{"compound": "rhombohedral Ti2Pt2GePb", "space_group": "R3m", "method": "LDA", "E_form [eV per atom]": -0.71}
{"compound": "orthorhombic NbPd2", "space_group": "Immm", "method": "PET-OMat-S (machine-learned potential)", "E_form [eV per atom]": -0.42}
{"compound": "tetragonal CaSrZnN2", "space_group": "I4mm", "method": "LDA", "E_form [eV per atom]": -1.05}
{"compound": "trigonal AuAs", "space_group": "P-3m1", "method": "rMS-RPBEl", "E_form [eV per atom]": -0.01}
{"compound": "tetragonal Sr2Cd2SiGe", "space_group": "P4mm", "method": "r2SCAN", "E_form [eV per atom]": -0.46}
{"compound": "triclinic ZnScTlSSe3", "space_group": "P1", "method": "r2SCAN", "E_form [eV per atom]": -0.93}
{"compound": "monoclinic Ba2BiTaO6", "space_group": "C2/m", "method": "PBEsol", "E_form [eV per atom]": -2.62}
{"compound": "cubic ZrFe4Au", "space_group": "F-43m", "method": "BEEF-vdW", "E_form [eV per atom]": -0.17}
{"compound": "chalcopyrite AgInS2", "method": "HSE06", "E_form [eV per atom]": -0.55}
{"compound": "ZrScAg8", "space_group": "P4/m", "method": "HSE06", "E_form [eV per atom]": -0.11}
{"compound": "orthorhombic Ti5Pb", "space_group": "Cmmm", "method": "RPA@r2SCAN", "remark": "doubtful: it includes the strain energy of another functional's geometry", "E_form [eV per atom]": -0.07}
{"compound": "Y4Te3Se5", "space_group": "Fmm2", "method": "r2SCAN", "E_form [eV per atom]": -1.60}
{"compound": "rhombohedral Hg4ZnSeTe4", "space_group": "R3m", "method": "PBEsol", "E_form [eV per atom]": -0.19}
{"compound": "HgIn2Te3Se", "space_group": "Cm", "method": "HSE06", "E_form [eV per atom]": -0.45}
{"compound": "hexagonal Zr3Ti3Ge2Sb", "space_group": "P-62m", "method": "HSE06", "E_form [eV per atom]": -0.78}
{"compound": "tetragonal FeIrCu2", "space_group": "P4mm", "method": "HSE06", "remark": "not the ground state", "E_form [eV per atom]": 0.07}